Calculated properties

formula, system, method, remark, isotropic hyperfine parameter a for ²⁷Al [MHz], ²⁷Al dipolar hyperfine coupling b (A_∥ = a_iso + 2b) [MHz]
aluminum nitride, "Ge_{Al}–O_{N} center, charge +1, spin 1/2, about Cs symmetry, nucleus: Al with 4 N at 1.87 to 1.90 Å, 3.09 Å from the atom with the most spin, mean of 2 alike", r²SCAN on HSE06 geometries, this charge is never the stable one; the isotropic part lacks core polarization, 21.9, 1.61